Compound	Functional	Remark	Minimum energy thermochemically required for the reaction at 0 K [eV]
gas-phase ion-pair dissociation e⁻ + MoS₃ → MoS₂⁺ + S⁻ + e⁻	ωB97M-V//ωB97X-D3(BJ)	not checked against measurements; the double hybrid and the other functionals disagree	9.98